Simulation summary

Within HSE12, hexagonal BaSrGa4 (P6/mmm) is found to have a calculated band-gap energy of 0.00 eV.